{"compound": "elementary step AlBrI2* + * → AlBrI* + I* on Al3Ta(110) with Al termination", "method": "optB88-vdW//rev-vdW-DF2", "remark": "the same calculation in rev-vdW-DF2 missed its lab check", "transition-state energy relative to the adsorbed reactant [eV]": 0.31, "E_TS relative to the gas-phase reactant [eV]": -2.24}
{"compound": "the reaction Mo(CH2CHCH2)Cp(CO)2* → Mo(CH2CHCH2)Cp(CO)* + CO* on Mo(110) precovered with 1.7 (Cp) per nm²", "system": "1.75 nm² cell", "method": "rev-vdW-DF2", "remark": "this method missed its lab check on clean surfaces' barriers", "E_TS relative to the gas-phase reactant [eV]": -4.63, "ΔE_a,app (covered − clean), with gas-phase reference states [eV]": 0.16}
{"compound": "the gas-phase dissociation YCp3 → YCp2 + Cp", "method": "ωB97M-V//ωB97X-D3(BJ)", "remark": "not checked against measurements", "0 K bond dissociation energy [eV]": 4.17}
{"compound": "V_O in a-In-Zn-O (In:Zn = 1:2)", "system": "S2 (156-atom structural model)", "method": "HISS", "remark": "a learned potential made the glass; not checked against measurements; corrected for the glass's own relaxation", "depth of the thermodynamic transition level ε(+2/0) below the CBM, using the most stable site for each charge [eV]": -0.09}
{"compound": "clean CoSi2(111) surface with Si–Co–Si trilayer termination", "system": "O atom (in C5MoO5; bonded to C; one of 5 alike) of reacted Mo(CO)6 (split into C5MoO5 (on Co and Si) and CO (on Co)), adsorbed at an areal density of 0.91/nm²", "method": "PBEsol ΔSCF on r2SCAN+rVV10 geometries", "remark": "its lab check passed, but had no case like this; other products may be lower; a charge-transfer final state, so the main line may lie higher", "O 1s binding energy (referenced to the Fermi level, calibrated to one measured line) [eV]": 532.56}
{"compound": "the gas-phase ion-pair formation e⁻ + Al(SiMe3)Cl2 → AlCl2⁻ + SiMe3⁺ + e⁻", "method": "PBE0-D3(BJ)//ωB97X-D3(BJ)", "remark": "not checked against measurements", "reaction threshold energy from thermochemistry at 0 K [eV]": 7.00}
{"compound": "W5Si3 (pentatungsten trisilicide)", "space_group": "I4/mcm, no. 140", "system": "off-center N_W, W 4b site", "method": "r²SCAN", "ΔV_rel, 192-site supercell [Å^3]": -3.6, "separation between the defect atom and its nearest Si neighbour [Å]": 1.84, "distance of the N defect atom from the centre of its site [Å]": 1.37, "Bader charge of the N defect atom [e]": -1.65}
{"compound": "bare (0001) face of beta-Si3N4", "system": "surface N atom (bonded to 2 Si, and to Si of the adsorbate; 0.1 Å below the adsorbate-free surface's top heavy atom) beside reacted SiMe3(NMe2) (split into C4H11NSi (on N and Si), H (on N) and CH3 (on Si)), adsorbed at an areal density of 0.67/nm²", "method": "r2SCAN ΔSCF on r2SCAN+rVV10 geometries", "remark": "its lab check passed, but had no case like this; the surface is metastable, as it has a lower form; other products may be lower", "N 1s BE (vs. E_vac of the adsorbate-free surface, one-point calibration to experiment) [eV]": 403.45, "N 1s core-level shift with respect to the substrate line [eV]": 0.81, "N 1s BE shift from the substrate line (initial-state part only) [eV]": 0.94, "final-state term of ΔE_B(N 1s) relative to the substrate peak [eV]": -0.13}
{"compound": "amorphous InGaZnO_x (In/Ga/Zn molar ratio 3/1/1)", "system": "O atom (neighbours Ga at 1.88 Å (which has 5 O), Ga at 2.06 Å (5 O), Zn at 2.16 Å (5 O), In at 2.16 Å (5 O); 3.84 Å from the defect) at interstitial H (charge -1; as H on metal; nearest metals In at 1.8 Å, In at 2.2 Å, Ga at 2.9 Å, In at 3.0 Å and Zn at 3.7 Å)", "method": "HSE06 ΔSCF on r2SCAN geometries", "remark": "not checked against measurements; a learned potential made the glass; usually not the lowest form at this charge; includes a lasting rearrangement of the glass; without the cell's charged background, about 0.2 eV higher per unit of positive charge", "core-electron binding energy shift ΔCEBE of O 1s from the O mean in the defect-free film [eV]": -0.04}
{"compound": "the gas-phase ion-pair formation e⁻ + Sb(SH) → Sb⁺ + SH⁻ + e⁻", "method": "ωB97M-V//ωB97X-D3(BJ)", "remark": "not checked against measurements; an atom's spin-orbit lowering may be too small", "reaction threshold energy from thermochemistry at 0 K [eV]": 8.71}
{"compound": "wurtzite ZnO", "space_group": "P63mc", "system": "Ag on Zn's site, charge 0, spin 1/2, about C3v symmetry, nucleus: O with 3 Zn at 1.93 to 1.95 Å and 1 Ag at 2.21 Å, 2.21 Å from the atom with the most spin, mean of 3 alike", "method": "HSE06", "isotropic ¹⁷O HFCC [MHz]": -8.76, "A_dip(¹⁷O) (A∥ = A_iso + 2A_dip) [MHz]": -10.4, "nuclear quadrupole coupling constant of ¹⁷O [MHz]": 1.05, "nuclear quadrupole coupling asymmetry η": 0.87, "atomic spin population (Voronoi partitioning) [electrons]": 0.059, "spin-up minus spin-down s occupation in the atom's PAW sphere [electrons]": 0.002}
{"compound": "otherwise H-covered Si(001)-2×1, with one Sb atom just under the site", "system": "reaction Cl* + H* → HCl(g) (recombinative desorption) at neighbouring atoms of two dimers in one row (Si-Cl and Si-H), 2.36 nm² cell", "method": "rev-vdW-DF2//r2SCAN+rVV10", "remark": "not checked against measurements; its electronic state is in doubt", "reaction energy including product desorption [eV]": 1.96, "product desorption energy [eV]": 0.13}
{"compound": "a-InGaZnO4", "system": "Zn atom (bonded to 4 O; 3.22 Å from the defect) at an O vacancy holding one H (charge -1; as H on metal; the missing O was bonded to 1 In, 1 Ga and 2 Zn; nearest metals Ga at 1.7 Å, Zn at 2.0 Å, Zn at 2.4 Å, In at 3.1 Å and Ga at 3.2 Å)", "method": "HSE06 on r2SCAN geometries", "remark": "such values missed their lab check; a learned potential made the glass; it may ionize in a larger cell; metals trap two of the electrons, and in HSE06 such forms are almost never as stable as charge +1", "⁶⁷Zn quadrupolar coupling constant C_Q [MHz]": 21.9}
{"compound": "the gas-phase reaction PdI → Pd + I", "method": "PBE0-D3(BJ)", "d_reactant(Pd-I), leaving ligand [Å]": 2.519, "summed Wiberg-Mayer bond order to the departing ligand": 0.88, "inverse compliance constant of the breaking bond [N/m]": 156, "q_Bader(leaving ligand) in the reactant [e]": -0.32, "electronic dissociation energy with fragments kept at their geometries in the reactant [kJ mol⁻¹]": 229}
{"compound": "AuAl2 (purple gold)", "space_group": "Fm-3m, no. 225", "system": "CaF2-type, under uniaxial tensile stress along [110]", "method": "r²SCAN", "transverse strain ε_⊥ orthogonal to [001] and the load under an applied tensile strain of 1% [%]": -0.1, "transverse strain ε_⊥ orthogonal to [001] and the load under an applied tensile strain of 2.5% [%]": -0.2, "transverse strain ε_⊥ orthogonal to [001] and the load under an applied tensile strain of 5% [%]": -0.4, "transverse strain ε_⊥ orthogonal to [001] and the load under an applied tensile strain of 7.5% [%]": -0.5, "transverse strain ε_⊥ orthogonal to [001] and the load under an applied tensile strain of 10% [%]": -0.5, "transverse strain ε_⊥ orthogonal to [001] and the load under an applied tensile strain of 12.5% [%]": -0.6}
{"compound": "V_O + F near the interface of a-HfO2 on a-InGaZn4O7", "system": "0.2 Å into the a-HfO2 from interface 1", "method": "r²SCAN", "remark": "one site in one model; the defect moves or rebonds away from this site; a lower structure may be missing; not checked against measurements", "binding energy E_b referenced to an isolated F atom, positive for a bound state, for the Fermi level at the valence band maximum of amorphous InGaZn4O7 [eV]": 1.93, "energy gain on capture of a free F atom (positive if bound), Fermi level at the centre of the a-InGaZn4O7 gap [eV]": 2.59, "energy required to remove the F atom to a free atom, with the Fermi level at the CBM of amorphous InGaZn4O7 [eV]": 3.25}
{"compound": "InP", "space_group": "F-43m", "system": "under a constant hydrostatic pressure of 4 GPa, in tension along [111], other stresses relaxed, stress and strain counted from the hydrostatic state", "method": "r²SCAN", "minimum eigenvalue of the acoustic tensor at 10% tensile strain [GPa]": 16.2, "minimum eigenvalue of the acoustic tensor at 15% tensile strain [GPa]": 12.6}
{"compound": "Y-substituted polar orthorhombic ZrO2 with Y on 6.25% of cation sites and 1.56% of the O sites vacant to compensate it", "system": "(001) thin film under +2% biaxial strain, one quasirandom Zr30Y2O63 supercell", "method": "r²SCAN", "remark": "not checked against measurements", "mean static k value at fixed strain": 28.8, "static dielectric constant normal to the film at fixed strain": 31.2, "mean high-frequency relative permittivity": 4.93, "ε_11^S (static, a = long axis)": 22.5, "static dielectric tensor component ε_22 at constant strain": 32.5, "static dielectric constant parallel to the polarization axis c at constant strain": 31.2}
{"compound": "hydroxylated monoclinic HfO2(001), with 7.6 bridging OH per nm²", "system": "N atom (in C8H25HfN4; bonded to 2 C and Hf; one of 2 alike) of reacted Hf(NMe2)4 (turned into C8H25HfN4 (with H from the slab, on Hf and O)), coverage 0.95 per nm²", "method": "PBEsol ΔSCF on r2SCAN+rVV10 geometries", "remark": "not checked against measurements; other products may be lower", "N 1s binding energy minus that of N bonded to 2 C and one Hf in Hf(NMe2)4 gas [eV]": -0.18}
{"compound": "the gas-phase reaction Al(CH3)3 + cyclo[NHSiH2NHSiH2] → Al(cyclo[NSiH2NHSiH2])(CH3)2 + CH4", "system": "second reactant: a molecular model of a silazane ring of two Si; surface modeled: silicon nitride", "method": "transition-state theory with Eckart tunneling on ωB97M-V//ωB97X-D3(BJ)", "remark": "not checked against measurements; a structure keeps a stray imaginary mode", "log10 of the ratio of reaction rate to collision rate at 100 °C in the high-pressure limit": -6.6, "log10 of the ratio of reaction rate to collision rate at 200 °C in the high-pressure limit": -6.4, "log10 of the ratio of reaction rate to collision rate at 300 °C in the high-pressure limit": -6.3, "log10 of the ratio of reaction rate to collision rate at 400 °C in the high-pressure limit": -6.2}
{"compound": "SiH2I2 + SiH4 → SiH3SiH2I + HI silylation transition state in the gas phase", "system": "on the singlet potential energy surface", "method": "ωB97X-D3(BJ)", "breaking Si–I bond length [Å]": 2.93, "MBO of the breaking Si–I bond": 0.51, "breaking H–Si bond length [Å]": 1.73, "MBO of the breaking H–Si bond": 0.34, "r_Si–Si (bond being formed) [Å]": 2.59, "forming Si···Si Mayer bond order": 0.48}
{"compound": "O-deficient monoclinic Hf0.5Zr0.5O2 (P21/c) with 3.12% of O sites vacant and uncompensated", "system": "in-plane cell vectors of the polar phase's (001) plane scaled by +2% biaxial strain, own orientation of lowest energy, one special quasi-random Hf16Zr16O62 cell", "method": "PBEsol", "remark": "not checked against measurements", "min(a_pc, b_pc, c_pc) [Å]": 5.122, "intermediate pseudocubic lattice constant [Å]": 5.136, "pseudocubic long-axis length [Å]": 5.343}
{"compound": "an isolated pair of neutral Sb and Hg atoms", "system": "lowest electronic state found, spin-unrestricted", "method": "scalar-relativistic r2SCAN", "N↑ − N↓ at 2.6 Å separation": 3, "N↑ − N↓ at 2.8 Å separation": 3, "N↑ − N↓ at 3 Å separation": 3}
{"compound": "MoF3 surface species on an MoSi2(112) slab (tetragonal, Si-terminated)", "method": "detailed balance with unit sticking on rev-vdW-DF2", "remark": "this method missed its lab check on binding energies", "log10 of the thermal desorption rate constant k_des in s⁻¹ at 200 °C": -18.4, "log10 of the thermal desorption rate constant k_des in s⁻¹ at 300 °C": -12.0, "log10 of the thermal desorption rate constant k_des in s⁻¹ at 400 °C": -7.5}
{"compound": "gaseous MoCpCl2⁺", "system": "triplet, cation of: dichloro(cyclopentadienyl)molybdenum", "method": "PBE0-D3(BJ)//ωB97X-D3(BJ)", "remark": "the singlet is spin-contaminated, so the true gap is probably about twice this", "electronic energy of the singlet state with respect to the triplet state [eV]": 0.27}
{"compound": "isolated neutral In–Cs diatomic system", "system": "lowest electronic state identified", "method": "scalar-relativistic r2SCAN", "HOMO eigenvalue at an interatomic distance of 0.8 Å [eV]": -3.28, "HOMO eigenvalue at an interatomic distance of 0.9 Å [eV]": -2.46, "HOMO eigenvalue at an interatomic distance of 1 Å [eV]": -2.87, "HOMO eigenvalue at an interatomic distance of 1.1 Å [eV]": -3.14, "HOMO eigenvalue at an interatomic distance of 1.2 Å [eV]": -3.30, "HOMO eigenvalue at an interatomic distance of 1.3 Å [eV]": -3.37}
{"compound": "polar orthorhombic (Pca2_1) Hf0.5Zr0.5O2, Gd on 6.25% of cation sites, Ge on 3.12% of cation sites, compensating O vacancies on 1.56% of O sites", "system": "stress-free, single Zr15Hf14Gd2GeO63 special quasirandom structure, lowest-barrier path found without constraints for polarization reversal in 32 formula units", "method": "HSE06 on r2SCAN+rVV10 geometries", "remark": "4f levels left out", "calculated E_g (at the transition state) [eV]": 5.20}
{"compound": "amorphous InGaZnO_x (In/Ga/Zn molar ratio 1/2/1)", "system": "14 non-hydroxyl O atoms (those within 4 Å of the defect) at interstitial H (charge +1; as a hydroxyl; nearest metals Ga at 2.3 Å, Zn at 2.4 Å, Ga at 2.5 Å, Zn at 2.7 Å and Ga at 2.9 Å)", "method": "r²SCAN", "remark": "not checked against measurements; a learned potential made the glass; without the cell's charged background, about 0.2 eV higher per unit of positive charge", "mean initial-state O 1s core-level shift (CLS) in binding energy vs. the same atoms without the defect [eV]": 0.06}
{"compound": "gaseous BiBr3⁺", "system": "doublet, cation of: bismuth tribromide", "method": "ωB97X-D3(BJ)", "stockholder (Hirshfeld) charge on Bi [e]": 0.75, "Hirshfeld q_min(Br) [e]": -0.01, "highest q_Hirshfeld among the Br atoms [e]": 0.13, "Hirshfeld spin population ρ_spin(Bi)": -0.01, "lowest Hirshfeld atomic spin density among the Br atoms": -0.01, "most positive spin population of an individual bromine atom from Hirshfeld analysis": 0.51}
{"compound": "(10-10)-plane 180° domain wall of wz-Al0.574Zn0.213Ti0.213N", "system": "IDB* zigzag wall, one random alloy configuration, 216-site supercell", "method": "PBEsol on r2SCAN+rVV10 geometries", "remark": "not checked against measurements; the path didn't fully converge", "mean domain-wall motion barrier (rigid planar wall, one step) [mJ/m²]": 294}
{"compound": "gas-phase ion-pair formation e⁻ + GeMe(OH)2 → GeMe(OH)⁺ + OH⁻ + e⁻", "method": "r2SCAN-D4//ωB97X-D3(BJ)", "remark": "not checked against measurements", "reaction threshold energy from thermochemistry at 0 K [eV]": 9.53}
{"compound": "gas-phase reaction AlH(CH3)2 + CH3OH → AlH(CH3O)(CH3) + CH4", "method": "r2SCAN-D4//ωB97X-D3(BJ)", "remark": "the same calculation in ωB97M-V missed its lab check on activation energies", "ΔH‡ (298 K, singlet path, vs. separated reactants) [kJ mol⁻¹]": -40.7}